CrPdO2 [C2/m, monoclinic] | DFT-LDA | lattice parameter a: 4.735 Å | lattice parameter b: 2.888 Å | cell length c: 6.226 Å
FeCo, slab model of the (110) surface, roughly 10 angstroms thick | DFT (PBEsol) | lattice parameter a: 2.797 Å | lattice parameter b: 3.956 Å | mean nearest-neighbor separation: 2.386 Å | geometric thickness (center to center of the outermost atoms): 7.987 Å
1T-hafnium disulfide | PBE+D3(BJ) | lattice parameter a: 3.606 Å | cell length c: 5.768 Å | volumetric mass density: 6.203 g/cm^3 | mean nearest-neighbor separation: 2.541 Å | average layer-to-layer distance: 5.768 Å [experiment: a = 3.64 Å (hexagonal), density = 6.03 g/cm³ (hexagonal, theoretical density)]
CoNi3Si2 [P21/m] | DFT (PBEsol) | lattice parameter a: 4.948 Å | lattice parameter b: 3.651 Å | cell length c: 7.003 Å | volumetric mass density: 7.644 g/cm^3 | mean nearest-neighbor separation: 2.290 Å | β (conventional cell): 90.23 deg
GaInO3 [P1, triclinic] | DFT (PBE) | lattice parameter a: 3.226 Å | lattice parameter b: 6.446 Å | cell length c: 6.468 Å
θ-Al2Cu [I4/mcm] | DFT (PBE) | lattice parameter a: 6.056 Å | cell length c: 4.886 Å [experiment: a = 6.06 Å (C16)]
FeTiSr2O6 [P4/mmm, tetragonal], Pt_{Ti} center, substituted fraction x = 1/4 | DFT (PBEsol) | lattice parameter a: 3.850 Å | cell length c: 7.673 Å | average nearest-neighbor distance at the 6-coordinate dopant site: 1.977 Å | per-atom volume change ΔV/V0: 0.546 %
Ti2CN [R-3m, rhombohedral], O_{C} center, substituted fraction x = 1/7 | DFT (PBEsol) | lattice parameter a: 3.001 Å | cell length c: 14.72 Å | average nearest-neighbor distance at the 6-coordinate dopant site: 2.189 Å | per-atom volume change ΔV/V0: -0.193 %